Computed values

[PBEsol+DMFT] ScZr3Pd12 (space group P4/mmm, No. 123), neutral Zr antisite on the Pd site (site 1 of 5), 32 atoms per supercell: largest lasting moment of a d shell in the paramagnet = 0.022 μB, largest instantaneous moment of a d shell = 0.743 μB
[PBEsol+DMFT] CsNiC2N2Cl (space group I4/mmm, No. 139), Au at the Ni position (next to 4 C), sublattice concentration 1/4: largest lasting moment of a d shell in the paramagnet = 1.812 μB, largest instantaneous moment of a d shell = 1.880 μB